Computed values

Formula & System & Functional & Remark & Result \\
\hline
bare tungsten(110) & reaction [C6H5N]H* + Mo(NtBu)2(NMe2)2 → [C6H5N]Mo(NtBu)2(NMe2)* + HNMe2 (Mo(NtBu)2(NMe2)2 = bis(tert-butylimido)bis(dimethylamido)molybdenum) at a full inhibitor layer of aniline (bound by aniline → C6H6N* + ½ H2; 2.0 per nm²), lateral cell area: 1.48 nm² & optB88-vdW//r²SCAN+rVV10 & not checked against measurements & E(adsorbed products) − E(separated reactants) -1.27 eV; reaction energy including product desorption, relative to the separated reactants -1.31 eV \\
bare molybdenum(110) & reaction Mo(MeCp)(CO)2(NO) → Mo(MeCp)(CO)2* + NO* (Mo(MeCp)(CO)2(NO) = dicarbonyl(methylcyclopentadienyl)(nitrosyl)molybdenum), in-plane cell area 1.12 nm², pressure of the gas 10 Pa & transition-state theory on rev-vdW-DF2//r²SCAN+rVV10 & this method missed its lab check on sticking probabilities; the adsorbed molecule has a nearly broken bond; the product can fall back, so it assumes a further step that takes 1 s; with estimated vibrations & lg(r_net / s⁻¹) per site, competing pathways excluded, T = 150 °C -16.5; lg(r_net / s⁻¹) per site, competing pathways excluded, T = 250 °C -13.3; lg(r_net / s⁻¹) per site, competing pathways excluded, T = 350 °C -11.2; lg(r_net / s⁻¹) per site, competing pathways excluded, T = 450 °C -9.7 \\
gas-phase reaction e + HBr → H⁺ + Br + 2e & - & B2GP-PLYP-D3(BJ)//ωB97X-D3(BJ) & not checked against measurements & thermochemical threshold at 0 K 17.14 eV \\
amorphous Al2O3 with 7.2 OH per nm² & reaction O-[C3H9Si]* + MoOF4 → O-MoOF3* + [C3H9Si]F at a full inhibitor layer of (dimethylamino)trimethylsilane (bound by SiMe3(NMe2) + H* → SiC3H9* + C2H7N; 2.7 per nm²), less one molecule per cell,, 1.11 nm² cell, gas at 10 Pa & transition-state theory on r²SCAN+rVV10 & not checked against measurements; an unconfirmed saddle; one patch of a glass that a learned potential made; the slab has a lower form; with estimated vibrations & lg(r_net / s⁻¹) per site, competing pathways excluded, T = 250 °C 2.0; lg(r_net / s⁻¹) per site, competing pathways excluded, T = 400 °C 1.8; lg(r_net / s⁻¹) per site, competing pathways excluded, T = 550 °C 1.3 \\